DFT results

- single palladium atom substituted into the aluminum lattice 2.4 Å beneath the (111) face: rev-vdW-DF2 Δz of Pd from the topmost clean-surface atoms (positive outward) -2.40 Å, off-site displacement of Pd 0.01 Å, shortest Pd–Al distance 2.80 Å, q_Bader(Pd) -1.57 e, largest shift in a host atom's position 0.07 Å